First-principles data

With PET-OMat-S (machine-learned potential), we obtain for the neutral point defect V$_{\mathrm{S}}$ in 2H-LiNbS$_{2}$ (32-atom cell, from the pure elements) a ΔE$_{f}$ of 3.85 eV.
Calculations on bulk Janus 3R-MoSSe with PET-OMat-S+D3(BJ) (machine-learned potential) yield a cell volume per atom of 18.5 Å³/atom.
Calculations on Pb$_{2}$SnS$_{2}$Se (11-20) (#156) (6.4 Å film) with PBE yield an ionization potential of 4.40 eV.
With r²SCAN+D3(BJ), we obtain for the neutral point defect V$_{\mathrm{Si}}$ (next to 3 Ge, 2 Si and 5 W) in ordered WGe$_{0.5}$Si$_{1.5}$ (#38) (36-atom cell, from the pure elements) (remark: doubtful: it includes the strain energy of another functional's geometry) a ΔE$_{f}$ of 2.39 eV.
With PBEsol, we obtain for CsCNS (100) (#62) (12.3 Å film) (remark: doubtful: it includes the strain energy of another functional's geometry) a surface energy σ of 0.11 J m-2.
With LDA, we obtain for a sheet of α-SnO (P4/nmm) (3 layers) an ionization potential of 4.55 eV. Measurements on SnO (P4/nmm) find an ionisation energy of 4.65 eV (film, p-type, measured in air, photoelectron spectroscopy in air).
Calculations on the (100) surface of In2PBr (Pmn21) (4.1 Å film) with HSE06@PBE yield a calculated direct gap E$_{g}$,dir of 1.369 eV.
Calculations on the (0001) surface of β-Si3N4 (P63/m) (4.4 Å film) with PBEsol+D3 yield an electron affinity (EA) of 4.73 eV. In the lab, Si3N4 (amorphous) shows an electron affinity of 2 eV.